First-principles data

formula, case, functional, result
gaseous OiPr⁻, "singlet, anion of: isopropoxyl radical", ωB97X-D3(BJ), shortest bond distance r(C–H) 1.095 Å; longest C-H bond 1.135 Å; d(C–C) 1.555 Å; internuclear distance of the C–O bond 1.339 Å
gaseous guan⁻, "singlet, anion of: the neutral radical of the N,N'-diisopropyl-2-dimethylamidoguanidinato ligand", ωB97X-D3(BJ), shortest bond distance r(C–H) 1.099 Å; longest C-H bond 1.113 Å; d(C–C) 1.536 Å; shortest bond distance r(C–N) 1.315 Å; longest C-N bond 1.464 Å
gaseous C2H5Br, name: bromoethane, ωB97X-D3(BJ), shortest bond distance r(C–H) 1.088 Å; longest C-H bond 1.094 Å; d(C–C) 1.514 Å; internuclear distance of the C–Br bond 1.945 Å
gaseous 1-C4H8⁺, "doublet, cation of: 1-butene", ωB97X-D3(BJ), shortest bond distance r(C–H) 1.085 Å; longest C-H bond 1.110 Å; length of the shortest C-C bond 1.412 Å; largest bonded C–C distance 1.519 Å
gaseous HNiPr2, name: diisopropylamine, ωB97X-D3(BJ), shortest bond distance r(C–H) 1.101 Å; longest C-H bond 1.111 Å; d(C–C) 1.528 Å; internuclear distance of the C–N bond 1.465 Å; internuclear distance of the N–H bond 1.015 Å
gaseous Hacnac⁺, "doublet, cation of: 4-methylamino-3-penten-2-one", ωB97X-D3(BJ), shortest bond distance r(C–H) 1.093 Å; longest C-H bond 1.102 Å; length of the shortest C-C bond 1.438 Å; largest bonded C–C distance 1.499 Å; shortest bond distance r(C–N) 1.308 Å; longest C-N bond 1.458 Å